First-principles data

Crystal & Space group & Functional & Result \\
\hline
monoclinic PdAuBi$_{4}$ & P2$_{1}$/c, #14 & r2SCAN+rVV10 & palladium 4d occupation number per atom 9.3; occupied Pd 4d band center relative to the Fermi level -3.46 eV; gold 5d occupation number per atom 9.6; occupied Au 5d band center relative to the Fermi level -5.11 eV; bismuth 6s occupation number per atom 1.9; occupied Bi 6s band center relative to the Fermi level -10.99 eV \\
rhombohedral ordered Mg$_{0.75}$Cd$_{0.25}$I$_{2}$ & R-3m, #166 & r2SCAN+rVV10 & cell volume per atom 35 Å3/atom \\
hexagonal CeAgGe & P6$_{3}$mc, #186 & r2SCAN meta-GGA & average Bader charge of Ce 1.51 e; average Bader charge of Ag -0.56 e; average Bader charge of Ge -0.95 e \\
Pt4Cu5Al & P-1 & r2SCAN meta-GGA & nearest-neighbour Pt–Al distance 2.53 Å; shortest Cu–Cu distance 2.56 Å \\
rhombohedral BiPa$_{3}$S$_{8}$ & R-3m, #166 & r2SCAN+rVV10 & μ$_{0M}$ 0.008 T; spin polarization at the Fermi level -19 % \\
orthorhombic BaAu$_{3}$P & Cmcm, #63 & r2SCAN meta-GGA & mean Ba Bader volume 24.6 Å3; mean Au Bader volume 23.0 Å3; mean P Bader volume 18.9 Å3 \\
trigonal V$_{2}$W$_{3}$Cr$_{4}$ & P-3m1, #164 & r2SCAN meta-GGA & logarithmic volume derivative of the magnetic moment 11.5; B 190 GPa \\
triclinic C$_{5}$H$_{10}$N$_{2}$O$_{8}$Zn & P-1, #2 & r2SCAN+rVV10 & carbon 2p occupation number per atom 2.4; centre of gravity of the occupied C 2p states with respect to the top of the valence band -4.87 eV; oxygen 2p occupation number per atom 4.9; centre of gravity of the occupied O 2p states with respect to the top of the valence band -3.22 eV \\